Calculated properties

Compound, Symmetry, System, Method, Result
Gd2O10Rb5Sc3, "Cmcm, #63", -, HSE06, theoretical band gap 5.08 eV
Mo2O11V2, "C2/m, #12", -, r2SCAN+rVV10, net moment 0.00 μB per atom
BePt3, "Pm-3m, #221", -, r²SCAN, energy of formation -0.27 eV per atom
NiB, Cmcm, "(010) surface, no spin", r²SCAN, work function 5.07 eV